Simulation summary

Crystal, Case, Functional, Remark, "Infrared intensity (per cell, field normal to the surface) [km/mol]"
amorphous SiO2 with 4.1 OH per nm², "band of the symmetric Si-C stretch of CH3 bonded to Si (mixed with the motion of the slab's own bonds; symmetric Si-O stretch of O bonded to two Si; one mode per cell) at the reacting site after the step O-H* + SiMe3(NMe2) → O-SiMe2(NMe2)* + CH4, 1.5 nm² cell", rev-vdW-DF2, "not checked against measurements; one small patch, and a learned potential made the glass; the product may have lower forms; less sure, as it couples to atoms that were held", 10